Calculated properties

Q: What does r²SCAN give for LiSrBO3 in P2_1/c?
A: The quadrupole coupling size (Sr) is 41.5 MHz, the highest NQR line (Sr) is 6.91 MHz, the field gradient Vzz (B) is 2.67 ×10²¹ V/m², the field gradient's asymmetry (B) is 0.08, the quadrupole coupling size (B) is 2.62 MHz and the highest NQR line (B) is 1.31 MHz.

Task: estimate the r²SCAN result for ordered AgIn0.5Al0.5 in Pmm2.
Answer: resistivity times mean free path along worst axis 15.3 ×10⁻¹⁶ Ω m²

Q: What does r2SCAN+rVV10 give for Sr3Sn2As4 in P21/c?
A: The gap slope with pressure is -38.0 meV/GPa, the calculated gap slope with log volume is 1.68 eV, the calculated least direct gap slope with log volume is 1.76 eV and the hydrostatic bulk modulus is 44.4 GPa.

Q: What does r²SCAN give for SrGaGeH in P3m1?
A: The field gradient Vzz (Sr) is 3.17 ×10²¹ V/m², the field gradient's asymmetry (Sr) is 0.00, the quadrupole coupling size (Sr) is 23.4 MHz, the highest NQR line (Sr) is 3.90 MHz, the field gradient Vzz (Ga) is 4.67 ×10²¹ V/m² and the field gradient's asymmetry (Ga) is 0.00.

Q: What does r²SCAN give for Y3GeN in Cmcm?
A: The shear modulus is 57.0 GPa, the Young's modulus is 142 GPa, the Poisson ratio is 0.25, the density is 5.57 g/cm³, the hydrostatic bulk modulus is 93.7 GPa and the universal anisotropy index is 0.30.

Q: What does r²SCAN give for CaRhPdIn in F-43m?
A: The reflectance (450 nm) is 53 %, the reflectance (550 nm) is 55 %, the reflectance (633 nm) is 54 % and the reflectance (650 nm) is 55 %.

Task: estimate the r2SCAN+SOC result for CsY(BH4)4 in I4_1/a.
Answer: valence spin splitting 0.00 meV, valence spin splitting coefficient α 0.00 eV Å, conduction spin splitting 0.00 meV and conduction spin splitting coefficient α 0.00 eV Å

Task: estimate the HSE06 result for LiCoFeO4 (lithium cobalt iron oxide) in Imma.
Answer: calculated band gap 2.94 eV